Q: What does GGA-PBEsol give for a neutral Ge-on-Rh antisite in RhGe in Pnma (32-atom cell)?
A: The electronic DOS in a window of about ±0.4 eV centered on the Fermi energy is 0.361 states/eV per atom.

Q: What does GGA-PBEsol give for P at the Ge position (P(Ge)) in C3GeSi4 in P-43m, #215 (1 out of 4)?
A: The electronic DOS in a window of about ±0.4 eV centered on the Fermi energy is 0.046 states/eV per atom.